Crystal	Space group	Case	Functional	Remark	Result
magnesium hexafluorozirconate	Fm-3m, No. 225	-	HSE	-	calculated Eg 9.15 eV
Er₄Ir₇Ge₆(211) slab	Im-3m, No. 229	-	r²SCAN	-	surface energy 1.85 J/m^2
LuZr₂TaPbC₃	P6₃mc, No. 186	-	r²SCAN	-	formation energy with respect to competing phases 12 meV per atom; total density of states (TDOS) at EF 0.29 per eV per atom
Hf₂O₃S	Pcca, No. 54	-	r²SCAN	-	mean atomic volume 12.2 Å³/atom
In16N15	I-43m	no spin	r²SCAN	-	ρ 6.82 g/cm³; E_coh per atom 3.59 eV/atom; total density of states (TDOS) at EF 0.116 per eV per atom
Sr3Ru4O16	P-4	-	r²SCAN+U	-	bulk modulus B 41 GPa
SrZn₂	Imma, No. 74	-	r²SCAN	-	ρ 5.18 g/cm³; formation energy with respect to competing phases -11 meV per atom; E_coh per atom 1.83 eV/atom; total density of states (TDOS) at EF 0.52 per eV per atom
CsLiCdSe₂(001) slab	I-4m2, No. 119	-	r²SCAN+rVV10	-	ionisation energy 2.96 eV
Bi16Te23	R3m	-	r²SCAN+rVV10	-	equilibrium crystal shape (ECS) elongation 1
Ca₂MgTeSe₂(130) slab	Immm, No. 71	-	r²SCAN+rVV10	-	surface energy 0.46 J/m^2
SrPd3Ti4O12	Im-3	-	HSE	-	mean atomic volume 10.6 Å³/atom
Cd4ZnTe5	R3m	-	r²SCAN+rVV10	-	Eb (hydrogenic donor) 12.4 meV; effective Bohr radius of a hydrogenic donor 54.8 angstrom; static dielectric constant for point-charge screening 10.6
Nb2MoIn	P4/nmm	(001) surface	the study of adsorption in HSE06+D4 (starting from r²SCAN's structures)	-	H adsorption energy (HSE06+D4) 0.24 eV
Na₄In₂Te₃(0001) slab	R-3m, No. 166	-	r²SCAN+rVV10	-	surface energy 0.34 J/m^2
CsVO2	P212121	-	r²SCAN+U	-	rigidity modulus 20 GPa; E-modulus 52 GPa
Ba₁₁Ca₇B₁₂N₂₄(20-1) slab	C2/m, No. 12	-	r²SCAN+rVV10	-	surface energy 0.94 J/m^2
Mn₅O₈	C2/m, No. 12	-	r²SCAN+U	-	net spin moment 0.00 Bohr magnetons per atom
CaCu₃O₄	Pm-3n, No. 223	-	r²SCAN	-	ρ 5.74 g/cm³; formation energy with respect to competing phases -13 meV per atom; E_coh per atom 4.54 eV/atom
Ni₆SnTe₂	I4mm, No. 107	-	GGA-PBEsol	-	net spin moment 0.00 Bohr magnetons per atom
In₁₂Ga₁₁Ge₂P₂₃	Pm, No. 6	-	r²SCANh	-	E_form -0.39 eV/atom
WO2	Pbcn	(110) surface	r²SCAN+U	-	surface energy 1.47 J/m^2
W₃SeS₅	Cc, No. 9	-	evGW0	-	calculated Eg 1.60 eV
Mn₅MoO₁₃	P-3, No. 147	-	r²SCAN+U+rVV10	-	E_form -1.69 eV/atom
HfTaFeCoAs₂(021) slab	Pmn2₁, No. 31	non-spin-polarized	r²SCAN	may be polar	surface energy 2.14 J/m^2
Ba₅Zn₃O	P4/nmm, No. 129	-	r²SCAN+rVV10	-	E_form -0.72 eV/atom
Nb₂Si	Pnma, No. 62	-	r²SCAN	-	average energy of a set of vacancies 2.48 eV
Rb₂Bi₆O₃S₆Cl₂	P-1, No. 2	-	r²SCAN+rVV10	-	net spin moment 0.00 Bohr magnetons per atom
GeVO₄	Cmmm, No. 65	-	r²SCAN	-	E_form -2.21 eV/atom
Cs₂Na₂SnSi₁₁As₁₀P₂(001) slab	P1, No. 1	-	r²SCAN	may be polar	surface energy 0.31 J/m^2
SrSnSe₂	R-3m, No. 166	-	r²SCAN+rVV10	-	net spin moment 0.00 Bohr magnetons per atom
Ir₂Zn₂B	Immm, No. 71	-	BEEF-vdW	-	E_form -0.27 eV/atom
CuZn₂AlS₄	Pmn2₁, No. 31	-	r²SCAN	-	ρ 3.82 g/cm³; formation energy with respect to competing phases 5 meV per atom; E_coh per atom 3.75 eV/atom